| formula | symmetry | case | functional | remark | result |
|---|---|---|---|---|---|
| TiSnSe₄ | #10 | free-standing 2D crystal, 4 layers | PBE+D3(BJ) | - | density of states at the Fermi level 0.283 states/eV per atom |
| Cu₄Al | #166 | - | PBE | doubtful | density of states at the Fermi level 0.293 states/eV per atom |
| W2Re | Fmmm | (001) surface, 6.6 Å film | PBEsol | - | density of states at the Fermi level 0.998 states/eV per atom |
| LiAg3 | P63/mmc | - | r²SCAN | - | density of states at the Fermi level 0.303 states/eV per atom |
| Ni₂GeSi | #26 | - | PBEsol | - | density of states at the Fermi level 0.281 states/eV per atom |
| CoFe | - | (110)-oriented film, about 12 Å thick | PBEsol | - | density of states at the Fermi level 0.590 states/eV per atom; spin polarisation near the Fermi level -42.87 %; largest spin moment on one atom 2.869 μB |
| NiSi2 | Fm-3m | (111) surface, 15.6 Å film | r²SCAN | - | density of states at the Fermi level 0.334 states/eV per atom |
| WC-type WN (112̄0) surface | - | 10.0 Å film | PBEsol | - | density of states at the Fermi level 0.354 states/eV per atom |
| B11 TiCu (1 0 0) surface | - | 9.2 Å film | PBEsol | - | density of states at the Fermi level 0.773 states/eV per atom |
| awaruite (FeNi₃) | - | (1 1 1) slab, 8.1 Å film | r²SCAN | doubtful | density of states at the Fermi level 0.402 states/eV per atom; spin polarisation near the Fermi level -34.89 % |
| ScSbSTe₂ | #160 | - | PBEsol | - | density of states at the Fermi level 0.010 states/eV per atom |
| 1T-PtSe₂ | #164 | - | LDA | - | density of states at the Fermi level 0.272 states/eV per atom; mean Fermi velocity 4.124 10⁵ m/s |
| Hf2CoNi3Si4 | Cm | (010) surface, 7.4 Å film | PBEsol | doubtful: the cells may differ in a second way, such as a distortion that only some of them made, so their differences needn't come from the stated change | density of states at the Fermi level 0.710 states/eV per atom |
| CoNiB2 | Pmn21 | (100) surface, 8.9 Å film | LDA | - | density of states at the Fermi level 0.582 states/eV per atom |
| CdSiS₃ | #156 | free-standing 2D crystal, 2 layers | PBEsol | - | density of states at the Fermi level 0.312 states/eV per atom |
| MnP-type PdSi | - | - | WC | - | density of states at the Fermi level 0.230 states/eV per atom |